- TiRhCuAl (space group F-43m): DFT-PBEsol V/N 13.6 Å^3/atom